Calculated properties

| Crystal | Functional | Remark | ΔH_298K for the reaction [eV] |
|---|---|---|---|
| reaction RuCp2(g) + 20 O3(g) → Ru(s) + 10 CO2(g) + 5 H2(g) + 20 O2(g) | CCSD(T) with measured sublimation enthalpies | - | -72.90 |
| reaction 2 MoO2Cl2(g) + SiH(CH3)3(g) → Mo(s) + MoOCl2(g) + SiCl2(g) + 3 CO(g) + 5 H2(g) | ωB97M(2) with measured sublimation enthalpies | the same calculation in ωB97M-V missed its lab check | 7.06 |